gaseous PtOBr, name: bromooxoplatinum
functional: ωB97M-V//ωB97X-D3(BJ)
remark: not checked against measurements; a ground state's spin is unsure; spin-contaminated
vertical ionization energy: 10.19 eV
adiabatic ionization energy: 10.21 eV
vertical electron affinity: 2.98 eV
adiabatic electron affinity: 3.58 eV

Cl_O defect in a-Ga-Zn-O (Ga/Zn = 2/1), at the position of a host O atom formerly bound to Ga (1.87 Å), Ga (1.90 Å) and Ga (1.94 Å)
functional: HSE06 (relaxed in HSE06)
remark: a learned potential made the glass; not checked against measurements; one site in one model
reaction energy of filling the O vacancy (negative if favourable) (from ½Cl2, charge 0 when empty and +1 when filled, Fermi level at the conduction band minimum): -1.18 eV
reaction energy of filling the O vacancy (negative if favourable) (from ½Cl2, charge +2 when empty and +1 when filled, Fermi level at the conduction band minimum): -2.53 eV